Computed values

gas-phase reaction B(NiPr2)3 → B(NiPr2)2 + NiPr2 / ωB97M(2)//PBE0-D3(BJ) (remark: not checked against measurements) / bond dissociation enthalpy at 298 K 400.6 kJ/mol
the gas-phase reaction ZrCl3(OAc) → ZrCl3 + OAc / ωB97M(2)//PBE0-D3(BJ) (remark: not checked against measurements) / bond dissociation enthalpy at 298 K 518.3 kJ/mol